DFT results

When Sc2GaN3 (I4/mmm) (+1% biaxial strain in the (001) plane) is calculated with r²SCAN, the computed bandgap energy is 0.86 eV.